Simulation summary

With GGA-PBEsol, we obtain for Zr3VMoC5 [Cm] a V/N of 11.3 A^3/atom.